triclinic Cu2Ag2Rh3Co [P1] by GGA-PBEsol => average bond length from Rh to its 12 closest atoms 2.678 Å
triclinic CuAgRhCo [P1] by GGA-PBEsol => average bond length from Rh to its 12 closest atoms 2.653 Å